{"formula": "Al3 In1 N6 Sc2", "sg": "Pmm2", "case": "Cd replacing Al (site 3 of 3), site fraction 1/12", "xc": "r2SCAN+rVV10", "calculated largest spacing between adjacent energy levels near the Fermi level [eV]": 1.014, "calculated energy of the lowest unoccupied state relative to the highest occupied state [eV]": 0.147}
{"formula": "ordered Ta0.5Nb0.5Co", "sg": "P2_1/m", "case": "(010) facet, 5.9-Å-thick slab", "xc": "PBEsol", "calculated E_g [eV]": 0.00}
{"formula": "Al2 In1 P1 Sb2", "sg": "Cm", "xc": "r2SCAN", "remark": "doubtful: the gap is so narrow that the bands may be crossed or inverted", "calculated E_g [eV]": 0.11}
{"formula": "Ca1 Si2 Zn2", "sg": "I4/mmm", "case": "(100) facet, 6.3-Å-thick slab", "xc": "PET-MAD-S 1.6 (machine-learned potential)", "specific surface energy [J m⁻²]": 0.99}
{"formula": "In5 Pd6 Sn3", "sg": "Cm", "xc": "PET-OMAD-S (machine-learned potential)", "ΔH_f [eV per atom]": -0.42}
{"formula": "YPS (Y2Si2O7)", "sg": "P2_1/m", "case": "Ta replacing Y, site fraction 1/8", "xc": "HSE06", "unit-cell edge length a [angstrom]": 5.032, "unit cell dimension b [angstrom]": 8.023, "length of lattice vector c [angstrom]": 7.310, "avg. dopant–NN distance (7 neighbors) [angstrom]": 2.264, "per-atom volume change ΔV/V_0 [%]": -1.431}
{"formula": "N2 Te1 Zr2", "sg": "P6_3/mmc", "case": "(11-20) facet, 3.7-Å-thick slab", "xc": "HISS", "calculated smallest valence-to-conduction band gap at the same k-point [eV]": 2.022}
{"formula": "Ba6 Cu1 Ni1", "sg": "P-31c", "xc": "HSE06", "calculated E_g [eV]": 0.00}
{"formula": "Bi2 S2 Se1", "sg": "R-3m", "case": "isolated sheet, 2-layer slab", "xc": "HSE06+D3", "ionization potential [eV]": 6.76}
{"formula": "Ag1 P1 S1", "sg": "Pnma", "case": "(100) facet, 11.8-Å-thick slab", "xc": "HSE06", "calculated E_g [eV]": 0.78}
{"formula": "Ag1 Co3 Nb2", "sg": "Ama2", "xc": "HSE06", "DOS within ~0.4 eV of E_F [states/eV per atom]": 0.648}
{"formula": "Au2 Ba1 S4 Sn1", "sg": "I222", "case": "(010) facet, 7.7-Å-thick slab", "xc": "HISS", "calculated E_g [eV]": 3.29}
{"formula": "ordered TaAs0.4P0.6", "sg": "P-6m2", "case": "neutral antisite P on the As sublattice, calculated in a cell of 30 atoms", "xc": "rev-vdW-DF2", "DOS within ~0.4 eV of E_F [states/eV per atom]": 0.190}
{"formula": "Al6 Cu1 Pt3", "sg": "P3m1", "case": "(11-20) facet, 4.2-Å-thick slab", "xc": "HSE06", "calculated E_g [eV]": 0.00}
{"formula": "Cr2Si2O7", "sg": "C2/m", "xc": "r2SCAN", "remark": "not the ground state", "highest spin magnetic moment among all atomic sites [μ_B]": 2.598}
{"formula": "zinc dioxide (ZnO2)", "sg": "Pa-3", "case": "As replacing Zn, site fraction 1/16", "xc": "MACE-MPA-0 (machine-learned potential)", "substitution energy E_sub [eV]": 1.36}
{"formula": "Al3 Ir1", "sg": "P6_3/mmc", "case": "Co replacing Al (11-fold site), with 16.7% cobalt", "xc": "LDA", "DOS within ~0.4 eV of E_F [states/eV per atom]": 0.521}
{"formula": "Br6 Se1 Tl2", "sg": "I4/m", "case": "(101) facet, 17.7-Å-thick slab", "xc": "r2SCAN", "specific surface energy [J m⁻²]": 0.07}
{"formula": "As1 In3 S2", "sg": "Immm", "case": "(100) facet, 7.9-Å-thick slab", "xc": "HSE06", "DOS within ~0.2 eV of E_F [states/eV per atom]": 0.133}
{"formula": "Hf1 In2", "sg": "I4_1/amd", "case": "(001) facet, 20.1-Å-thick slab", "xc": "r2SCAN", "specific surface energy [J m⁻²]": 1.19}
{"formula": "ordered Sn0.75Ge0.25O2", "sg": "C222", "case": "neutral vacancy on the Sn sublattice (site 1 of 2), calculated in a cell of 36 atoms", "xc": "PBEsol", "calculated largest spacing between adjacent energy levels near the Fermi level [eV]": 1.339, "calculated energy of the lowest unoccupied state relative to the highest occupied state [eV]": 0.000}
{"formula": "Bi6 O12 Ta1", "sg": "R-3", "case": "neutral native Bi interstitial, calculated in a cell of 38 atoms", "xc": "PBEsol", "DOS within ~0.4 eV of E_F [states/eV per atom]": 0.111}
{"formula": "Au1 Cu2 Mg1", "sg": "I4/mmm", "case": "(100) facet, 5.8-Å-thick slab", "xc": "HSE06", "DOS within ~0.2 eV of E_F [states/eV per atom]": 0.280}
{"formula": "Cd1 Pb2 S3", "sg": "Immm", "case": "(001) facet, 18.2-Å-thick slab", "xc": "PBEsol", "ionization potential [eV]": 4.29}